DFT results

## MgCdHgTe3 (space group P3m1)
DFT-r2SCAN results
C33: 64.23 GPa
C44: 11.96 GPa
Poisson's ratio (Hill): 0.343
longitudinal wave speed cL in a polycrystal: 3.179 km/s
S-wave velocity of the polycrystalline material: 1.555 km/s
Debye characteristic temperature from elastic data: 159.4 K